Calculated properties

ordered Ge0.3125Si0.6875 in P1 by a photovoltaic cell's simulation (drift-diffusion, with HSE06's gap and AMSET on r2SCAN's bands) → laser power converter efficiency at a wavelength of 520 nm 13.7 %, FF under 520 nm laser irradiation 72 %, J_sc/P_in (520 nm laser) 392 mA/W, open-circuit voltage (V_OC) at a laser wavelength of 520 nm 0.49 V